Compound  System  Functional  Remark  log10 k_fwd (k_fwd in s⁻¹, adsorbed reactant) at 250 °C
bare Cu(111) slab  reaction AlH3(NMe3) → AlH2(NMe3)* + H* (AlH3(NMe3) = trihydrido(trimethylamine)aluminium) at a full inhibitor layer of aniline (bound by aniline → C6H6N* + ½ H2; 5.4 per nm²), 1.48 nm² periodic slab, gas held at 10 Pa  transition-state theory on rev-vdW-DF2//r²SCAN+rVV10  not checked against measurements; a lower path may exist; from a constrained structure, not a true saddle; with estimated vibrations  -24.4
amorphous HfO2 film surface with an areal OH density of 6.7/nm²  reaction Hf(NMe2)4 → HfC8H24N4(H)* (in which the surface's O-H bond parts, with what it took from the surface in brackets; Hf(NMe2)4 = tetrakis(dimethylamido)hafnium) at a full inhibitor layer of (3-aminopropyl)triethoxysilane (bound by APTES + H* → SiC7H18NO2* + C2H6O; 1.7 per nm²), less one molecule per cell,, 1.19 nm² periodic slab, gas held at 10 Pa  transition-state theory on ωB97M-V//r²SCAN+rVV10  not checked against measurements; from a constrained structure, not a true saddle; one patch of a glass that a learned potential made; the reference layer relaxed to a lower form; with estimated vibrations  8.6
bare W(110)  reaction [C6H6N]* + HfCp2Cl2 → Cl* + [C6H6N]Hf(C5H5)2Cl* (HfCp2Cl2 = dichlorobis(cyclopentadienyl)hafnium) at a full inhibitor layer of aniline (bound by aniline → C6H6N* + ½ H2; 2.7 per nm²), less one molecule per cell,, 1.48 nm² cell, gas at 10 Pa  transition-state theory on optB88-vdW//r²SCAN+rVV10  not checked against measurements; from a constrained structure, not a true saddle; with estimated vibrations  -0.3
methylated amorphous SiO2 with 2.8 Si-CH3/nm² and 1.4 OH/nm² (model of SiOCH)  reaction O-H* + Si(OH)(OtBu)3 → O-Si(OH)(OtBu)2* + tBuOH (Si(OH)(OtBu)3 = tris(tert-butoxy)(hydroxy)silane) at a full inhibitor layer of (dimethylamino)trimethylsilane (bound by SiMe3(NMe2) + H* → SiC3H9* + C2H7N; 0.7 per nm²), 1.45 nm² periodic slab, gas held at 10 Pa  transition-state theory on rev-vdW-DF2//r²SCAN+rVV10  not checked against measurements; one patch of a glass that a learned potential made; the slab may have a lower form; with estimated vibrations  -7.6
bare Ru(0001) slab  reaction HfCp(NMe2)3 → Hf(C5H5)(NMe2)2* + NMe2* (HfCp(NMe2)3 = (cyclopentadienyl)tris(dimethylamido)hafnium) at a full inhibitor layer of (dimethylamino)trimethylsilane (bound by SiMe3(NMe2) → SiC5H14N* + ½ H2; 1.9 per nm²), 1.57 nm² periodic slab, gas held at 10 Pa  transition-state theory on optB88-vdW//r²SCAN+rVV10  not checked against measurements; from a constrained structure, not a true saddle; the inhibitors move aside, over an unknown barrier; with estimated vibrations  -12.5